DFT results

an interstitial O2 molecule in amorphous Ga-Zn oxide (Ga:Zn = 1:5) (charge -2, as a peroxide ion, with O bonded to Zn at 1.99 Å, Ga at 2.01 Å, Zn at 2.43 Å, and O bonded to Ga at 1.90 Å, Ga at 2.03 Å) was studied in DFT (r2SCAN) (remark: a learned potential made the glass), where its r(O–O) equals 1.458 Å, its ω_max of the defect (harmonic, host fixed) equals 906 1/cm and its average Bader charge of those O atoms equals -0.72 e.
Within transition-state theory on r2SCAN+rVV10, H2 adsorbed on amorphous Al2O3 with 7.2 OH per nm², carrying the product of MoF6 → MoF5* + F* (with one of the surface's O pulled off it and onto the Mo in the product's settled form, so that the unit has no bond to the surface) (1.11 nm² cell, gas at 10 Pa) (remark: not checked against measurements; one patch of a glass that a learned potential made; the precursor's own reaction is doubtful; the slab has a lower form) is found to have a log10(θ) at adsorption-desorption equilibrium for the intact molecule, 250 °C, reactions ignored of -8.2.
Within hybrid DFT (HSE06), the complex formed by a single vacancy and a substitutional B impurity (VC–BC) in carbon (space group Fd3̄m, #227) (charge -1, spin 1, about C3v symmetry, nucleus: C with 4 C at 1.54 to 1.55 Å, 2.45 Å from the atom with the most spin, mean of 6 alike) is found to have a ¹³C isotropic hyperfine parameter a_iso of 14.2 MHz, an anisotropic ¹³C HFC A_aniso (A∥ = A_iso + 2A_aniso) of 2.02 MHz, a Voronoi atomic spin population ρ of 0.030 electrons, a l = 0 projected spin population in the atom's PAW sphere of 0.004 electrons and a p-orbital spin population in the atom's PAW sphere of 0.019 electrons.
Within DFT (r2SCAN), a single O₂ molecule in an interstitial position in amorphous 5:1 Ga-Zn oxide (at the edge of a void, where it stays an S = 1 O₂ molecule at net charge 0, neither O attached to a metal atom) (remark: a learned potential made the glass; not checked against measurements, and a related check on crystals missed; one site in one model) is found to have an effective correlation energy U_eff of 0.46 eV.
MoOCl4 adsorbed on Mo(110) precovered with 5.3 O per nm² (1.12 nm² cell) was studied in rev-vdW-DF2 (remark: the layer rearranges into a higher form than its reference, and a lower one may exist; an adsorbed state may be short-lived; it may split as it lands), where its sum of net atomic Bader charges over the adsorbate equals -2.07 e, its work function change upon adsorption, ΔΦ equals 0.81 eV and its highest-frequency harmonic mode of the adsorbate equals 428 1/cm.
Within HISS, F interstitial in amorphous In-Ga-Zn-O (In:Ga:Zn = 1:2:1) (at a site where it rests at charge -1 as a fluoride ion, with F bonded to Ga at 1.91 Å, Fermi level at the conduction band minimum, against ½F2) (remark: a learned potential made the glass; not checked against measurements; one site in one model) is found to have an E_f (q = -1) of -3.80 eV.
the reaction Ru(tmm)(CO)* → Ru(tmm)* + CO* on Ru(10-15) (tmm: trimethylenemethane) was studied in harmonic transition-state theory on rev-vdW-DF2 (remark: this method missed its lab check on barriers), where its log10 k_fwd (s⁻¹) at 200 °C equals 10.4, its log10 k_fwd (s⁻¹) at 300 °C equals 10.9, its log10 k_fwd (s⁻¹) at 400 °C equals 11.2 and its lg(k_rev/s⁻¹) at 300 °C, site-normalised, unit coverages equals 10.4.
Within RPBE//rev-vdW-DF2, the reaction 8 NiSi2(s) + Ni(PF3)4(g) → 9 NiSi(s) + 4 SiP(s) + 3 SiF4(g) (remark: this method missed its lab check, putting depositions too far uphill) is found to have a ΔE_rxn (electronic) of -9.81 eV, a reaction free energy at 200 °C with each gas at 1 bar of -11.02 eV, a reaction free energy at 300 °C with each gas at 1 bar of -11.24 eV and a reaction free energy at 400 °C with each gas at 1 bar of -11.46 eV.
Within DFT (r2SCAN), MgZn2-type ScRe₂ (structure optimized with r2SCAN) is found to have an average Fermi velocity of 4.61 ×10⁵ m/s.
Within r2SCAN+rVV10//rev-vdW-DF2, SiH2I2 adsorbed on Si-terminated PtSi(011) (axes b < a < c) precovered with 6.3 Cl per nm² (slab area 1.58 × 10⁻¹⁴ cm² per cell) (remark: the same calculation in rev-vdW-DF2 missed its lab check on clean surfaces; the surface itself rearranges) is found to have an adsorption energy E_ads (negative = bound) of -0.34 eV.
Within transition-state theory on r2SCAN+rVV10, the reaction Ru(EtCp)2 → C14H17Ru* + H* (by C-H scission; Ru(EtCp)2 = bis(ethylcyclopentadienyl)ruthenium) at a full inhibitor layer of (dimethylamino)trimethylsilane (bound by SiMe3(NMe2) → SiC5H14N* + ½ H2; 2.0 per nm²) on clean (110) surface of tungsten (A = 1.48 nm², P = 10 Pa) (remark: not checked against measurements; assumes that the H is carried off; the inhibitors move aside, over an unknown barrier; with estimated vibrations) is found to have a log10 of the site-normalized net reaction rate in s⁻¹ at 150 °C, with competing channels neglected of -8.9, a log10 of the site-normalized net reaction rate in s⁻¹ at 250 °C, with competing channels neglected of -7.6 and a log10 of the site-normalized net reaction rate in s⁻¹ at 350 °C, with competing channels neglected of -6.6.
rs-GaN with 4.17 cation% Mg and 4.17 cation% Si (σ = 0, single SQS configuration, Ga₄₄Mg₂Si₂N₄₈) was studied in r2SCAN+rVV10, where its volume/cation equals 18.55 Å3.
The complex formed by C at the O position and C at the O position (CO–CO) in HZO (space group Pc, #7) (polar orthorhombic phase, Hf and Zr in alternate (001) planes, charge -2, at a 4-fold site of O and a 3-fold site of O, C1 symmetry, local vibrational mode: the 2nd highest of 2, an asymmetric Hf-C-Zr stretch) was studied in DFT (r2SCAN) (remark: may lie within the host's longitudinal optical band), where its fractional contribution of one of the defect's two carbon atoms to the kinetic energy of the mode equals 0.72, its mode KE fraction on one nearby O equals 0.06 and its modal KE fraction on the other defect C equals 0.03.
An O atom (bonded to 2 In and 2 Zn; 3.40 Å from the defect) at interstitial H (charge +1; as a hydroxyl; nearest metals Zn at 2.4 Å, Zn at 2.4 Å, In at 2.6 Å, Zn at 2.8 Å and Zn at 2.9 Å) in amorphous InGaZnO_x (In/Ga/Zn molar ratio 3/1/1) was studied in LAK on r2SCAN geometries (remark: such values missed their lab check; a learned potential made the glass), where its ¹⁷O C_Q equals 4.63 MHz.
Within CCSD(T)//ωB97X-D3(BJ), the reaction InH(NH₃)(g) + e⁻ → In(NH₃)⁺(g) + H(g) + 2e⁻ (remark: not checked against measurements) is found to have a thermochemical threshold E_th(0 K) of 7.48 eV.
Within ωB97M-V//ωB97X-D3(BJ), the EI fragmentation pathway NbBr + e⁻ → Nb⁺ + Br + 2e⁻ (gas phase) (remark: not checked against measurements; includes a large, rough spin-orbit shift; an atom's spin-orbit lowering may be too small) is found to have a thermochemical threshold E_th(0 K) of 10.42 eV.
Within HSE06-D3(BJ)//r2SCAN+rVV10, the etch step (*O)3Si(OH) + HF(g) → (*O)3SiF + H2O(g) (HF replacing OH, with a neighbouring group of the surface as the proton's relay) on hydroxylated α-cristobalite SiO₂(101) with 4.9 single silanols per nm² (periodic surface cell, 1.63 nm² in area) (remark: r2SCAN+rVV10 missed its lab check on barriers) is found to have an activation energy from the adsorbed state of 1.95 eV, an E_TS − E_separated reactants of 1.27 eV and a reverse barrier height referenced to the adsorbed products of 1.75 eV.
the decomposition step of surface-bound cyclic CH₂CH₂CH₂CH₂CH₂CH₂CHCH to cyclic CH₂CH₂CH₂CHCH₂CH₂CHCH plus adsorbed H on Rh(211) was studied in r2SCAN+rVV10//rev-vdW-DF2 (remark: not checked against measurements; the slab's lower magnetic state isn't used), where its ΔE_r (each adsorbed species calculated separately) equals -0.10 eV.
Within rev-vdW-DF2//r2SCAN+rVV10, the removal of one surface atom as AlF3(g) on bare Al(110) following fluorine adsorption, 6.7 × 10¹⁴ cm⁻² F added (periodic surface cell, 0.90 nm² in area) (remark: not checked against measurements; a rebuilt layer, which a real surface needn't reach; an upper bound) is found to have an E_rem, lowest value among the sites found, any ligands sourced from the surface of 2.30 eV.
the gas-phase ion-pair formation e⁻ + C3F3 → CF2⁺ + C2F⁻ + e⁻ (parent molecule: trifluoropropargyl radical) was studied in B2GP-PLYP-D3(BJ)//ωB97X-D3(BJ) (remark: not checked against measurements), where its thermochemical threshold E_th(0 K) equals 12.13 eV.
Within r2SCAN with semicore states, an In atom (bonded to 5 O at 2.09 to 2.24 Å) in low-density a-InGaZnO₄ model with ρ = 5.53 g·cm⁻³ (sample 2, generated by quenching, no defect introduced) (remark: such values missed their lab check, which had only other elements; a learned potential made the glass) is found to have a ¹¹⁵In quadrupolar coupling constant C_Q of -236 MHz.
Sb at the In position (SbIn) in zinc blende indium phosphide (space group F4̄3m, #216) (defect charge +2, concentration 1e20 cm⁻³, carrier-phonon scattering not included) was studied in HSE06 (partly with r2SCAN force constants) + T-matrix and Boltzmann transport (remark: the same calculation in r2SCAN missed its lab check on dopants that give free carriers; the defect's scattering is probably a little low), where its relative reduction in κ_ph (300 K) equals 37 % and its additional thermal resistivity at room temperature equals 8.3 m K/kW.
Within B2GP-PLYP-D3(BJ)//ωB97X-D3(BJ), the gas-phase dissociative ionization e⁻ + GaMe2(SiCl3) → GaMe2⁺ + SiCl3 + 2 e⁻ (remark: not checked against measurements) is found to have a thermochemical threshold E_th(0 K) of 9.02 eV.
An O atom (neighbours Ga at 1.85 Å (which has 4 O), Ga at 1.86 Å (4 O), In at 2.15 Å (5 O)) in amorphous In-Ga-Zn oxide (In:Ga:Zn = 1:3:2) (defect-free, quenched sample 3, 1 eV broadening, energy scale calibrated to ZnO's measured peak) was studied in r2SCAN with a full core hole (remark: not checked against measurements; a learned potential made the glass), where its X-ray absorption cross-section σ at O K-edge peak 1 of 2 equals 1.08 Mb and its σ_peak (O K-edge, 2nd of 2 peaks) equals 1.02 Mb.
a peroxo species hosting self-trapped holes (charge state +2) in amorphous In-Ga-Zn-O (cation composition 3:1:2) (VBM-site average) was studied in HISS (remark: a learned potential made the glass; not checked against measurements, and a related check on crystals missed), where its transition level (+2/0) below E_c equals 1.69 eV and its transition level (+2/0) above E_v equals 1.38 eV.
Hf on La's site next to a vacancy of La in hexagonal La2O3 (space group P-3m1) (in the lowest form on its migration path) was studied in hybrid DFT (HSE06) (remark: a rival form or path lies close; not checked against measurements), where its charge-state -2 relaxation volume, Fermi level pinned to the valence band edge equals 0.3 Å3 and its charge-state -2 relaxation volume, Fermi level pinned to the conduction band edge equals -1.4 Å3.
Within hybrid DFT (HSE06), Sn at the As position (SnAs) in arsenic triselenide (space group C2/m, #12) (at the 4i position with 6 Se nearest neighbours at 2.68 Å on average) (remark: this method missed its lab check) is found to have a transition level (+1/-1) above E_v of 0.83 eV and a transition level (+1/-1) below E_c of 0.19 eV.
N in place of one Cu atom 3.6 Å below the Cu(100) surface (N relaxes off the site) was studied in r2SCAN+rVV10 on rescaled rev-vdW-DF2 geometries (remark: the same calculation in rev-vdW-DF2 missed its lab check on pure metals), where its substitution energy of N for Cu (N referenced to gas-phase NH₃ minus 3/2 H₂, Cu to solid Cu) equals 3.70 eV and its impurity segregation energy, E(this site) − E(same site type 5.4 Å deep) equals -0.01 eV.
Within r2SCAN+rVV10, a shorted capacitor of tetragonal (P4mm) PbZr0.5Ti0.5O3 (001) between Al(001) electrodes (17 cation planes thick, ending in (Zr,Ti)O2, ordered alloy, fcc Al strained to fit the film, abrupt single-domain model) (remark: not checked against measurements) is found to have a minor principal strain imposed on the electrode to fit the film (positive in tension) of 0.1 % and a higher principal epitaxial strain of the electrode on the film (tensile positive) of 0.1 %.
The reaction SiH3Cl(g) → SiH2Cl* + H* (dissociative adsorption; SiH2Cl goes to the Si rest atom and H to the Si adatom) at an adatom and the nearest rest atom (bare Si and bare Si) on clean Si(111)-2×2 with adatoms (simulation box cross-sectional area: 1.54 nm2) was studied in RPBE//r2SCAN+rVV10 (remark: r2SCAN+rVV10 missed its lab check on barriers), where its activation energy from the adsorbed state equals 0.66 eV, its barrier height measured from the separated reactants equals 0.82 eV, its reverse barrier equals 2.11 eV and its overall energy barrier (largest rise from any state to a subsequent one) equals 0.82 eV.
Within ωB97X-D3(BJ), gaseous AlClBr2⁺ (doublet, cation of: dibromochloroaluminium) is found to have a harm. freq. (mode 1/6, ascending) of 92 1/cm, a harm. freq. (mode 2/6, ascending) of 132 1/cm, a harm. freq. (mode 3/6, ascending) of 140 1/cm, a harm. freq. (mode 4/6, ascending) of 305 1/cm, a harm. freq. (mode 5/6, ascending) of 334 1/cm and a harm. freq. (mode 6/6, ascending) of 712 1/cm.
the gas-phase reaction TiCl3 → TiCl2 + Cl was studied in r2SCAN+rVV10//PBE0-D3(BJ), where its 298 K enthalpy of reaction equals 456.3 kJ/mol.